Simulation summary

| compound | space group | case | method | result |
|---|---|---|---|---|
| (0 1 0)-oriented Sc4AsTe4 surface | C2/m, monoclinic | thickness t = 4.0 Å | DFT-r2SCAN | mean density of states in a window of roughly ±0.2 eV centred on E_F 0.582 states/eV per atom |
| Co2GaAl | - | (110) slab, ≈8 Å thick, Al → Mn substitution at the outermost Al sites | DFT-HSE06 | mean density of states in a window of roughly ±0.2 eV centred on E_F 0.354 states/eV per atom; spin polarisation near the Fermi level -21.69 %; highest spin moment of any atom 3.927 μB |
| (0 1 0)-oriented silicon carbide surface | Cm, monoclinic | thickness t = 7.4 Å | WC | mean density of states in a window of roughly ±0.2 eV centred on E_F 0.365 states/eV per atom |
| Y3AlSe2 | - | (001) slab, roughly 13 angstroms thick, using the ordered phase's crystallographic axes | optPBE-vdW | mean density of states in a window of roughly ±0.2 eV centred on E_F 0.242 states/eV per atom |
| (0 1 0)-oriented Sc2IrCoGa4 surface | Amm2, orthorhombic | thickness t = 10.2 Å | DFT-PBEsol | mean density of states in a window of roughly ±0.2 eV centred on E_F 0.776 states/eV per atom |
| BaCaAu2 | P4/mmm, tetragonal | - | r²SCAN+D4 | mean density of states in a window of roughly ±0.2 eV centred on E_F 0.658 states/eV per atom; average v_F 5.371 10⁵ m/s |
| (11-20)-oriented Sc2AuGa3 surface | P3m1, trigonal | thickness t = 8.6 Å | r²SCAN+SOC | mean density of states in a window of roughly ±0.2 eV centred on E_F 0.591 states/eV per atom |
| Nb7Ir6 | R-3m | (10-11) surface, 8.9 Å film | DFT-HSE06 | mean density of states in a window of roughly ±0.2 eV centred on E_F 0.727 states/eV per atom |